First-principles data

[r2SCAN+rVV10] orthorhombic Cs2GeCl2F2 [Pnma], (010) surface: surface energy γ = 0.1 J/m²
[a thermal average over PBEsol's bands (fitted to HSE06's, with spin-orbit coupling)] orthorhombic TiO2 [Pmmn], carriers: both: electron conductivity mass m*c from the HSE06 band structure = 1.919 mₑ
[r2SCAN+rVV10] orthorhombic Cu3K2Se3 [Cmc2_1]: spectral width of the transparent region above the lowest plasmon frequency = 1.62 eV, hyperbolic window width ΔE = 1.39 eV, chroma C* = 15, L* value = 33, a* value = -2, b* (yellowness/blueness) = -15
[r2SCAN] InTi2C MAX phase, spin-orbit: if heavy: e-ph-limited resistivity at 300 K, minimised over current direction = 8.65 micro-ohm cm, resistivity anisotropy ρ_max/ρ_min = 4.91, phonon-limited resistivity at 77 K from the Ziman formula (r2SCAN, including any spin-orbit correction) = 1.03 micro-ohm cm, relative increase in electron-phonon resistivity with temperature at 300 K in r²SCAN (spin-orbit correction included, if any) = 0.431 % per K, r2SCAN Drude scattering time τ of electrons at 300 K, including any SOC correction = 31.7 fs, ħω_p (r2SCAN, incl. any SOC correction) = 3.62 eV